Calculated properties

LaAuO (space group P4/nmm)
functional: DFT-r2SCAN
elastic constant (C11): 126 GPa
elastic constant (C12): 52.7 GPa
elastic constant (C13): 61.1 GPa
elastic constant (C33): 114 GPa
elastic constant (C44): 3.1 GPa
elastic constant (C66): 49.1 GPa

monoclinic La4NPTe2 (space group P2/m, #10)
functional: r²SCAN+rVV10
elastic constant (C46): 15.9 GPa

monoclinic AgBa3Cu (space group C2/m, #12)
functional: r²SCAN+rVV10
elastic constant (C44): 8.1 GPa
elastic constant (C55): 8.3 GPa
elastic constant (C66): 6.7 GPa
elastic constant (C15): 3.5 GPa
elastic constant (C25): -0.2 GPa
elastic constant (C35): 4.9 GPa

diindium pentatelluride(I)
functional: r²SCAN+rVV10
elastic constant (C46): -0.1 GPa